Simulation summary

reduced-density amorphous InGaZnO4 (ρ = 5.53 g cm⁻³), Ga atom (bonded to 4 O at 1.82 to 1.90 Å), no defects, quench #6 by DFT (r2SCAN) (remark: such values missed their lab check; a learned potential made the glass) → ⁷¹Ga quadrupole coupling C_Q (eQV_zz/h) 21.3 MHz, asymmetry parameter of the nuclear quadrupole interaction 0.51
amorphous multicomponent oxide with In, Ga and Zn cations in a mole ratio of 3:1:1, Ga atom (bonded to 5 O; 3.87 Å from the defect) at interstitial H (charge -1; as a hydroxyl; nearest metals In at 2.7 Å, In at 2.7 Å, In at 3.0 Å, In at 3.3 Å and In at 3.5 Å) by HSE06 on r²SCAN geometries (remark: such values missed their lab check; a learned potential made the glass; it may ionize in a larger cell; metals trap two of the electrons, and in HSE06 such forms are almost never as stable as charge +1) → ⁷¹Ga quadrupole coupling C_Q (eQV_zz/h) 6.4 MHz
amorphous Ga-Zn oxide (Ga:Zn = 5:1), Ga atom (bonded to 4 O; 2.60 Å from the defect) at interstitial H (charge +1; as a hydroxyl; nearest metals Ga at 2.4 Å, Ga at 2.6 Å, Ga at 2.6 Å, Ga at 2.8 Å and Ga at 3.4 Å) by DFT (r2SCAN) (remark: such values missed their lab check; a learned potential made the glass; includes a lasting rearrangement of the glass) → ⁷¹Ga quadrupole coupling C_Q (eQV_zz/h) 14.6 MHz, asymmetry parameter of the nuclear quadrupole interaction 0.17
amorphous In-Ga-O with In:Ga = 1:1, Ga atom (bonded to 4 O; to 5 O without the defect; 2.35 Å from the defect) at interstitial H (charge +1; as a hydroxyl; nearest metals Ga at 2.3 Å, Ga at 2.3 Å, Ga at 2.5 Å, Ga at 2.9 Å and In at 3.2 Å) by HSE06 on r²SCAN geometries (remark: such values missed their lab check; a learned potential made the glass) → ⁷¹Ga quadrupole coupling C_Q (eQV_zz/h) -14.2 MHz
amorphous In-Ga-Zn oxide (In:Ga:Zn = 1:3:2), Ga atom (bonded to 4 O; 3.29 Å from the defect) at interstitial H (charge +1; as a hydroxyl; nearest metals Ga at 2.3 Å, Zn at 2.4 Å, Ga at 3.3 Å, Zn at 3.3 Å and Zn at 3.4 Å) by LAK on r²SCAN geometries (remark: such values missed their lab check; a learned potential made the glass) → ⁷¹Ga quadrupole coupling C_Q (eQV_zz/h) -18.3 MHz
amorphous multicomponent oxide with In, Ga and Zn cations in a mole ratio of 4:2:3, Ga atom (bonded to 4 O at 1.81 to 1.87 Å) (the lower in coupling of 2 such), no defects, quench #1 by DFT (r2SCAN) (remark: such values missed their lab check; a learned potential made the glass; the sign means little, as η is near 1) → ⁷¹Ga quadrupole coupling C_Q (eQV_zz/h) 12.7 MHz, asymmetry parameter of the nuclear quadrupole interaction 1
amorphous In-Ga-O with In:Ga = 1:5, Ga atom (bonded to 4 O; 2.64 Å from the defect) at an O vacancy holding two H (charge +2; as one H on metal and a hydroxyl; the missing O was bonded to 3 Ga; nearest metals Ga at 2.0 Å, Ga at 2.2 Å, Ga at 2.6 Å, Ga at 3.2 Å and Ga at 3.4 Å) by LAK on r²SCAN geometries (remark: such values missed their lab check; a learned potential made the glass) → ⁷¹Ga quadrupole coupling C_Q (eQV_zz/h) 15.2 MHz
amorphous multicomponent oxide with In, Ga and Zn cations in a mole ratio of 2:2:1, Ga atom (bonded to 5 O at 1.84 to 2.05 Å), no defects, quench #7 by LAK on r²SCAN geometries (remark: such values missed their lab check; a learned potential made the glass) → ⁷¹Ga quadrupole coupling C_Q (eQV_zz/h) -7.7 MHz
amorphous In-Ga oxide (In:Ga = 1:2), Ga atom (bonded to 5 O; 3.80 Å from the defect) at an O vacancy holding one H (charge -1; as H on metal; the missing O was bonded to 4 Ga; nearest metals Ga at 1.7 Å, Ga at 2.0 Å, Ga at 2.2 Å, Ga at 2.2 Å and Ga at 3.3 Å) by LAK on r²SCAN geometries (remark: such values missed their lab check; a learned potential made the glass; it may ionize in a larger cell; metals trap two of the electrons, and in HSE06 such forms are almost never as stable as charge +1) → ⁷¹Ga quadrupole coupling C_Q (eQV_zz/h) -12.1 MHz
amorphous multicomponent oxide with In, Ga and Zn cations in a mole ratio of 2:1:2, Ga atom (bonded to 4 O; 3.51 Å from the defect) at an O vacancy holding one H (charge -1; as H on metal; the missing O was bonded to 1 In, 1 Ga and 1 Zn; nearest metals Ga at 1.8 Å, Zn at 2.0 Å, In at 2.5 Å, Zn at 3.0 Å and Zn at 3.3 Å) by DFT (r2SCAN) (remark: such values missed their lab check; a learned potential made the glass; it may ionize in a larger cell; metals trap two of the electrons, and in HSE06 such forms are almost never as stable as charge +1; includes a lasting rearrangement of the glass) → ⁷¹Ga quadrupole coupling C_Q (eQV_zz/h) -7.6 MHz, asymmetry parameter of the nuclear quadrupole interaction 0.65
amorphous multicomponent oxide with In, Ga and Zn cations in a mole ratio of 1:2:1, Ga atom (bonded to 4 O; 3.74 Å from the defect) at interstitial H (charge -1; as H on metal; nearest metals Zn at 1.6 Å, Ga at 1.8 Å, In at 3.1 Å, Ga at 3.2 Å and Ga at 3.2 Å) by HSE06 on r²SCAN geometries (remark: such values missed their lab check; a learned potential made the glass; usually not the lowest form at this charge) → ⁷¹Ga quadrupole coupling C_Q (eQV_zz/h) -18.7 MHz
amorphous-phase Ga2O3, Ga atom (with a share of the trapped electrons; neighbours O at 1.89, 1.91 and 1.93 Å; nearest metal Ga at 2.37 Å; 3.17 Å from the defect) at interstitial H (charge -1; as a hydroxyl; nearest metals Ga at 2.4 Å, Ga at 2.7 Å, Ga at 2.8 Å, Ga at 2.9 Å and Ga at 3.1 Å) by DFT (r2SCAN) (remark: such values missed their lab check; a learned potential made the glass; metals trap two of the electrons, and in HSE06 such forms are almost never as stable as charge +1) → ⁷¹Ga quadrupole coupling C_Q (eQV_zz/h) -27.6 MHz, asymmetry parameter of the nuclear quadrupole interaction 0.32
amorphous multicomponent oxide with In, Ga and Zn cations in a mole ratio of 1:4:1, Ga atom (bonded to 4 O; 2.93 Å from the defect) at an O vacancy (charge +2; the missing O was bonded to 1 In and 2 Ga; nearest metals Ga at 2.1 Å, Ga at 2.3 Å, Ga at 2.5 Å, In at 2.9 Å and Ga at 2.9 Å) by DFT (r2SCAN) (remark: such values missed their lab check; a learned potential made the glass) → ⁷¹Ga quadrupole coupling C_Q (eQV_zz/h) 17.7 MHz, asymmetry parameter of the nuclear quadrupole interaction 0.51
amorphous Ga-Zn-O with Ga:Zn = 1:1, Ga atom (with a share of the trapped electrons; neighbours O at 1.88, 1.90 and 1.94 Å; nearest metal Ga at 2.41 Å; 4.46 Å from the defect) at interstitial H (charge -1; as a hydroxyl; nearest metals Ga at 2.4 Å, Ga at 2.5 Å, Zn at 2.5 Å, Ga at 2.7 Å and Ga at 2.9 Å) by LAK on r²SCAN geometries (remark: such values missed their lab check; a learned potential made the glass; metals trap two of the electrons, and in HSE06 such forms are almost never as stable as charge +1; includes a lasting rearrangement of the glass) → ⁷¹Ga quadrupole coupling C_Q (eQV_zz/h) -22.1 MHz, asymmetry parameter of the nuclear quadrupole interaction 0.43
amorphous Ga-Zn-O with Ga:Zn = 2:1, Ga atom (bonded to 4 O; 3.40 Å from the defect) at interstitial H (charge +1; as a hydroxyl; nearest metals Ga at 2.4 Å, Zn at 2.5 Å, Zn at 2.5 Å, Ga at 2.7 Å and Ga at 2.8 Å) by HSE06 on r²SCAN geometries (remark: such values missed their lab check; a learned potential made the glass) → ⁷¹Ga quadrupole coupling C_Q (eQV_zz/h) 12.1 MHz
amorphous In-Ga-Zn oxide (In:Ga:Zn = 5:1:6), Ga atom (bonded to 4 O at 1.81 to 1.90 Å), defect-free, quenched sample 1 by HSE06 on r²SCAN geometries (remark: such values missed their lab check; a learned potential made the glass) → ⁷¹Ga quadrupole coupling C_Q (eQV_zz/h) 20.8 MHz
amorphous multicomponent oxide with In, Ga and Zn cations in a mole ratio of 2:3:1, Ga atom (bonded to 4 O; 3.87 Å from the defect) at an O vacancy holding two H (charge 0; as two H on metals; the missing O was bonded to 2 In, 1 Ga and 1 Zn; nearest metals In at 1.8 Å, Ga at 2.1 Å, Zn at 2.4 Å, In at 2.4 Å and In at 3.4 Å) by LAK on r²SCAN geometries (remark: such values missed their lab check; a learned potential made the glass) → ⁷¹Ga quadrupole coupling C_Q (eQV_zz/h) -15.1 MHz
amorphous multicomponent oxide with In, Ga and Zn cations in a mole ratio of 1:3:6, Ga atom (bonded to 4 O; 3.02 Å from the defect) at an O vacancy holding one H (charge +1; as H on metal; the missing O was bonded to 2 Ga and 2 Zn; nearest metals Ga at 1.9 Å, Zn at 2.1 Å, Zn at 2.5 Å, Ga at 3.0 Å and Zn at 3.1 Å) by HSE06 on r²SCAN geometries (remark: such values missed their lab check; a learned potential made the glass) → ⁷¹Ga quadrupole coupling C_Q (eQV_zz/h) 22.7 MHz
amorphous In-Ga-O with In:Ga = 2:1, Ga atom (bonded to 5 O at 1.82 to 2.19 Å), no defects, quench #1 by DFT (r2SCAN) (remark: such values missed their lab check; a learned potential made the glass) → ⁷¹Ga quadrupole coupling C_Q (eQV_zz/h) 24.3 MHz, asymmetry parameter of the nuclear quadrupole interaction 0.17
amorphous multicomponent oxide with In, Ga and Zn cations in a mole ratio of 2:1:1, Ga atom (bonded to 4 O at 1.81 to 1.88 Å), no defects, quench #1 by DFT (r2SCAN) (remark: such values missed their lab check; a learned potential made the glass) → ⁷¹Ga quadrupole coupling C_Q (eQV_zz/h) 11.4 MHz, asymmetry parameter of the nuclear quadrupole interaction 0.78
amorphous multicomponent oxide with In, Ga and Zn cations in a mole ratio of 1:1:4, Ga atom (bonded to 4 O; 3.73 Å from the defect) at an O vacancy (charge +2; the missing O was bonded to 1 In, 1 Ga and 2 Zn; nearest metals Ga at 2.0 Å, Zn at 2.1 Å, Zn at 2.6 Å, In at 2.7 Å and Zn at 3.2 Å) by DFT (r2SCAN) (remark: such values missed their lab check; a learned potential made the glass; includes a lasting rearrangement of the glass) → ⁷¹Ga quadrupole coupling C_Q (eQV_zz/h) 9.3 MHz, asymmetry parameter of the nuclear quadrupole interaction 0.44